## K2CaIBr3 [Cm]
optB86b-vdW results
remark: doubtful: it includes the strain energy of another functional's geometry
mixing enthalpy with respect to C2/m K2CaBr4 and C2/m K2CaI4: -6.491 meV/atom